Computed values

| Formula | Symmetry | System | Theory | Remark | Result |
|---|---|---|---|---|---|
| c-Si | - | substitutional Nb dopant (Nb_{Si}), charge 0, spin 1/2, about D2d symmetry, nucleus: Si with 3 Si at 2.34 to 2.35 Å and 1 Nb at 2.51 Å, 2.51 Å from the atom with the most spin, mean of 4 alike | PBEsol on HSE06 geometries | - | net spin within the atom's Voronoi cell 0.024 electrons |
| β-Si3N4 | P6_3/m | C in an interstitial position (C_{i}), charge +3, spin 1/2, about Cs symmetry, nucleus: Si with 4 N at 1.67 to 1.89 Å and 1 C at 2.18 Å, 2.18 Å from the atom with the most spin, mean of 2 alike | PBEsol on HSE06 geometries | - | net spin within the atom's Voronoi cell 0.009 electrons |
| sinoite (Si2N2O) | - | Si vacancy defect adjacent to antisite O on the N sublattice (Vac_{Si}–O_{N}), charge -2, spin 1/2, about C1 symmetry, nucleus: Si with 1 O at 1.63 Å and 3 N at 1.66 to 1.73 Å, 1.66 Å from the atom with the most spin | DD-PBE0 on HSE06 geometries | - | net spin within the atom's Voronoi cell 0.008 electrons |
| alpha-quartz SiO2 | P3221 | N on O's site next to N on O's site, charge +1, spin 1/2, about C1 symmetry, nucleus: Si with 3 O at 1.59 to 1.62 Å and 1 N at 1.85 Å, 2.79 Å from the atom with the most spin | PBEsol on HSE06 geometries | - | net spin within the atom's Voronoi cell 0.005 electrons |
| monoclinic HfO2 | - | Co in an interstitial position (Co_{i}), charge +2, spin 1/2, about Ci symmetry, nucleus: Hf with 7 O at 2.02 to 2.27 Å, 4.69 Å from the atom with the most spin, mean of 2 alike | r2SCAN on HSE06 geometries | - | net spin within the atom's Voronoi cell 0.003 electrons |
| baddeleyite (ZrO2) | - | Cu-on-Zr substitution (Cu_{Zr}), charge -2, spin 1/2, about C1 symmetry, nucleus: Zr with 7 O at 2.01 to 2.31 Å, 3.6 Å from the atom with the most spin | PBEsol on HSE06 geometries | - | net spin within the atom's Voronoi cell 0.005 electrons |
| zinc-blende SiC | - | Si vacancy defect (Vac_{Si}), 3C polytype, charge -1, spin 3/2, about Td symmetry, nucleus: Si with 4 C at 1.88 to 1.89 Å, 4.65 Å from the atom with the most spin, mean of 12 alike | r2SCAN on HSE06 geometries | - | net spin within the atom's Voronoi cell 0.005 electrons |
| ordered Hf0.5Zr0.5O2 | Pc | O vacancy defect adjacent to an O vacancy defect (Vac_{O}–Vac_{O}), polar orthorhombic phase, Hf and Zr in alternate (001) planes, charge +1, spin 1/2, on the O site with 1 Hf and 2 Zr at a mean 2.11 Å and the O site with 2 Hf and 2 Zr at a mean 2.19 Å, about C1 symmetry, nucleus: Hf with 6 O at 2.03 to 2.24 Å, 3.91 Å from the atom with the most spin | hybrid DFT (HSE06) | - | net spin within the atom's Voronoi cell 0.180 electrons; s-orbital spin population in the atom's PAW sphere 0.003 electrons; spin-up minus spin-down p occupation in the atom's PAW sphere 0.005 electrons; atomic d spin population ρd (PAW sphere) 0.070 electrons |
| zinc-blende GaP | F-43m | vacancy of P, charge -2, spin 1/2, about C2 symmetry, nucleus: P with 4 Ga at 2.34 to 2.41 Å, 2.41 Å from the atom with the most spin, mean of 2 alike | r2SCAN on HSE06 geometries | this charge is never the stable one | net spin within the atom's Voronoi cell 0.037 electrons |
| InGaZnO4 | P2/m | native O interstitial adjacent to a Sn-on-Ga substitution (O_{i}–Sn_{Ga}), Ga and Zn ordered in rows, charge 0, spin 1/2, about C1 symmetry, nucleus: Zn with 5 O at 1.94 to 2.14 Å, 2.14 Å from the atom with the most spin, mean of 2 alike | PBEsol on HSE06 geometries | this charge is never the stable one | net spin within the atom's Voronoi cell 0.005 electrons |
| zinc-blende GaAs | F-43m | vacancy of Ga, charge 0, spin 3/2, about C3v symmetry, nucleus: As with 3 Ga at 2.46 Å, with the most spin | r2SCAN on HSE06 geometries | - | net spin within the atom's Voronoi cell 0.547 electrons |
| zinc-blende Si0.5Ge0.5 | F-43m | Si vacancy defect adjacent to a C-on-Si substitution (Vac_{Si}–C_{Si}), an ordered alloy, charge -1, spin 1/2, about Cs symmetry, nucleus: Si with 4 Ge at 2.40 to 2.45 Å, 4.33 Å from the atom with the most spin, mean of 2 alike | hybrid DFT (HSE06) | the ground state is unsure; may be spin-contaminated | net spin within the atom's Voronoi cell 0.042 electrons; s-orbital spin population in the atom's PAW sphere 0.003 electrons; spin-up minus spin-down p occupation in the atom's PAW sphere 0.014 electrons; atomic d spin population ρd (PAW sphere) 0.001 electrons |